Calculated properties

RPBE//rev-vdW-DF2 predicts that the elementary step CH3CH(CH3)OH* → CH3CH(CH2)OH* + H* on CH3-covered Ru(0001) with 5.9 preadsorbed CH3 per nm² (1.02 nm² cell) (remark: the reactant is unbound in this method, so this means little) has a barrier height from the adsorbed reactant to the transition state of 1.16 eV.
HISS gives Si-site Zn near the a-SiO2/a-InGaZnO4 interface (2.1 Å into the amorphous SiO2 from interface 2, at a site bonded to 4 O) (remark: one site in one model; shallow levels aren't counted; includes a wider rearrangement of the stack) a stable charge state at the VBM of amorphous InGaZnO4 of 0.00 e and a most stable charge state when E_F lies at the CBM of a-InGaZnO4 of -2 e.
r2SCAN with semicore states gives an O atom (bonded to 2 In and 1 Ga at 1.87 to 2.10 Å) in a-InGaO (In:Ga = 2:1) (defect-free, quenched sample 4) (remark: such values missed their lab check; a learned potential made the glass) a ¹⁷O quadrupole coupling C_Q (eQV_zz/h) of 5.23 MHz.
binary-encounter-Bethe (BEB) theory on G0W0 levels//ωB97X-D3(BJ) gives gaseous Sn(vinyl)4 (name: tetravinyltin) (remark: not checked against measurements) an electron-impact ionisation rate coefficient for Maxwellian electrons at kT = 2 eV of 8.2e-16 m³/s, an electron-impact ionisation rate coefficient for Maxwellian electrons at kT = 3 eV of 6.4e-15 m³/s, an electron-impact ionisation rate coefficient for Maxwellian electrons at kT = 5 eV of 3.9e-14 m³/s and an electron-impact ionisation rate coefficient for Maxwellian electrons at kT = 10 eV of 1.9e-13 m³/s.
DFT (LDA) gives 4L GaS (AbbA BccB CaaC AccA stacking) (sites lettered from the bottom, anions in capitals) (remark: not checked against measurements; the LDA lacks long-range dispersion) a layer-layer binding energy per vdW interface of 8.46 meV Å⁻².
DFT-PBEsol predicts that the band of the antisymmetric C-H stretch of CH2 bonded to C and Ir (one mode per cell) at the reacting site after the step ZnEt* → Zn* + Et* (earlier: ZnEt2 dissociates at its bond to Et) on bare (111)-oriented Ir (1.0 nm² cell) (remark: such values missed their lab check in r2SCAN+rVV10; the product may have lower forms) has a harmonic frequency of 2992 cm⁻¹.
rev-vdW-DF2 predicts that the decomposition of *(CH3)2NNH2 to *N(CH3)2 and *NH2 on CO-modified Rh(111) (CO coverage 9.9 nm⁻²) (1.01 nm² cell) (remark: this method missed its lab check on clean surfaces' barriers; the surface itself rearranges; the layer rearranges into a higher form than its reference, and a lower one may exist; any barrier to entering the layer is left out; the saddle is mainly another motion than the bond's breaking) has a transition-state energy relative to the gas-phase reactant of -0.05 eV.
rev-vdW-DF2 predicts that an ordered monolayer of the alcohol C18H38O (R-OH → RO* + H*, R = octadecyl, H* on a surface anion) on bare (10-10)-oriented GaN surface (3.04 molecules per nm², 1 per cell) (remark: this kind of calculation missed its lab check; such tilts were far too large) has a chain tilt θ_t away from the perpendicular to the surface of 59 deg.